{"compound": "Sn4K2SeS7", "space_group": "P1, triclinic", "system": "+2% isotropic strain within the (010) plane", "method": "DFT (PBEsol)", "E_strain [meV/atom]": 2.580, "average in-plane stress (σ_xx + σ_yy)/2 (tensile > 0) [GPa]": 0.826}
{"compound": "Cu2CdGeS2Te2", "space_group": "Fmm2", "system": "-0.75% uniaxial strain along [001]", "method": "DFT (PBEsol)", "E_strain [meV/atom]": 0.185, "axial stress under uniaxial loading (tensile positive) [GPa]": -0.295}
{"compound": "ZrBi2Ag2O4Se2", "space_group": "I4/mmm, tetragonal", "system": "-0.75% isotropic strain within the (001) plane", "method": "PET-OMAD-S (machine-learned potential)", "E_strain [meV/atom]": 1.451, "average in-plane stress (σ_xx + σ_yy)/2 (tensile > 0) [GPa]": -1.931}
{"compound": "cubic perovskite CaRbH3", "system": "+2.4% isotropic strain within the (001) plane", "method": "DFT (PBEsol)", "E_strain [meV/atom]": 3.482, "average in-plane stress (σ_xx + σ_yy)/2 (tensile > 0) [GPa]": 1.354}
{"compound": "RhLaCd2", "space_group": "Cmcm, orthorhombic", "system": "+3% uniaxial strain parallel to [010]", "method": "PET-OMAD-S (machine-learned potential)", "remark": "doubtful: it relaxed to a cell whose proportions differ from the given one's by over 8%", "E_strain [meV/atom]": 4.423, "axial stress under uniaxial loading (tensile positive) [GPa]": 1.849}
{"compound": "Ni5Co", "space_group": "C2/m, monoclinic", "system": "-2% isotropic strain within the (001) plane", "method": "PET-OMat-S (machine-learned potential)", "E_strain [meV/atom]": 12.31, "average in-plane stress (σ_xx + σ_yy)/2 (tensile > 0) [GPa]": -9.557}
{"compound": "double perovskite CoFeLa2O6", "space_group": "R-3, rhombohedral", "system": "-1.5% uniaxial strain parallel to [0001]", "method": "PET-OMat-S+D3(BJ) (machine-learned potential)", "E_strain [meV/atom]": 1.924, "axial stress under uniaxial loading (tensile positive) [GPa]": -3.607}
{"compound": "Ag4CaBa3Se2Te2F4", "space_group": "I4mm, tetragonal", "system": "under biaxial strain of +2.4% in the (001) plane, other dimensions fixed", "method": "SevenNet-l3i5 (machine-learned potential)", "E_strain [meV/atom]": 7.965, "average in-plane stress (σ_xx + σ_yy)/2 (tensile > 0) [GPa]": 2.121}